Calculated properties

PBEsol gives the Ti3CN2(10-10) surface [P-3m1, no. 164] (7.8 Å thin film) a surface energy of 3.37 J/m².